First-principles data

With DFT (r2SCAN), we obtain for Sb-doped 4H-SiC (P6₃mc, 3.0×10²¹ cm⁻³, 6.25% of C sites substituted) (periodic array of neutral dopants, site beside 4 Si (hexagonal), at the undoped r2SCAN lattice, site symmetry 3m, no spin-orbit coupling) (remark: not checked against measurements; another form is close in energy, and other methods may prefer it; the valence band edge is ill-defined) a theoretical mean energy of the lowest majority-spin impurity band in the gap (above the valence band edge) of 0.15 eV, a theoretical bottom of the lowest majority-spin impurity band in the gap (above the valence band edge) of -0.26 eV, a theoretical top of the lowest majority-spin impurity band in the gap (above the valence band edge) of 0.88 eV, an occupied fraction of the lowest majority-spin defect band in the energy gap of 100 %, a share on Sb of the lowest majority-spin impurity band in the gap of 34 % and a share on Sb's neighbors of the lowest majority-spin impurity band in the gap of 16 %.